With DFT (r2SCAN), we obtain for Zn₄ScSr₃ in P4/mmm, No. 123 a V/N of 25.9 A^3/atom. Calculations on Ni₆MnSb in P6̄m2, No. 187 with DFT (r2SCAN) yield a ΔH_f of -0.11 eV per atom. With DFT (r2SCAN), we obtain for AgCu₂RhSc₄ in R3̄m, No. 166 a number of electrons in occupied 4d states per Ag atom of 9.7 and a centroid of the occupied Ag 4d PDOS (E_F = 0) of -5.61 eV. With r2SCAN+rVV10, we obtain for U₃Tl₂NaSe₈ in R3m, No. 160 a net spin moment μ_S from a spin-orbit calculation of 4.70 μB per formula unit. Calculations on Co₂MgSc₂ in Immm, No. 71 with DFT (r2SCAN) yield a maximum sphere-projected spin moment of 1.05 Bohr magnetons. With DFT (r2SCAN), we obtain for AlRa₂H₇ in C2/c, No. 15 a mean net atomic charge of Ra from Bader analysis of 1.51 e, a mean net atomic charge of Al from Bader analysis of 2.34 e and a mean net atomic charge of H from Bader analysis of -0.77 e. Calculations on AlHgTeBr in P3m1, No. 156 with r2SCAN+rVV10 yield a shortest Al–Br distance of 2.25 angstrom, a shortest Al–Te distance of 2.65 angstrom and a shortest Hg–Br distance of 3.68 angstrom. Calculations on HfGd₂O₅ in C2/c, No. 15 with DFT (r2SCAN) yield a B/G of 2.74, a longitudinal sound velocity of 5.00 km s⁻¹, a speed of sound (transverse waves) of 2.48 km s⁻¹, an average sound speed v_avg of 2.78 km s⁻¹, a Debye temperature T_D of 340 K and a minimum lattice thermal conductivity of 0.93 W/(m·K).